Simulation summary

| Formula | Symmetry | Case | Method | Remark | Result |
|---|---|---|---|---|---|
| monoclinic ZrO2 | P21/c | Pd on Zr's site, charge -2 | r²SCAN | - | q_Bader(Zr) for one atom 3.2 Å from the defect center 2.65 e; q_Bader(O) for one atom 3.2 Å from the defect center -1.31 e; avg. Bader charge (4 Zr sites, 3.6 Å from defect center) 2.65 e; avg. Bader charge (2 Zr sites, 4.1 Å from defect center) 2.65 e; q_Bader(Zr) for one atom 4.6 Å from the defect center 2.64 e |
| low quartz (silica) | - | Zr-C pair (Zr(Si)–C(Si)), charge 0, atom: Zr with 4 O at 1.93 to 1.97 Å, part of the defect | r²SCAN | - | Zr Bader charge q (ground state) 2.64 e |
| HfZrO4 | Pc | Rh on Hf's site, polar orthorhombic phase, Hf and Zr in alternate (001) planes, charge -3 | r²SCAN | - | q_Bader(Zr) for one atom 3.0 Å from the defect center 2.61 e; q_Bader(O) for one atom 3.1 Å from the defect center -1.29 e; q_Bader(O) for one atom 3.3 Å from the defect center -1.25 e; avg. Bader charge (2 O sites, 3.4 Å from defect center) -1.35 e; q_Bader(Zr) for one atom 3.4 Å from the defect center 2.64 e; q_Bader(O) for one atom 3.6 Å from the defect center -1.33 e |
| amorphous ZrO2 sandwiched between TiN(001) electrodes with 5.2 additional O atoms/nm² | - | Zr atom (bonded to 7 O at 2.05 to 2.29 Å; 3.6 Å into the amorphous ZrO2 from the electrode's outer plane) in a stack | r²SCAN | one small model of the interface | ground-state QTAIM charge of Zr 2.67 e; number of extra electrons on the core-ionised atom in bands within approximately 1 eV of the Fermi level 0.28 |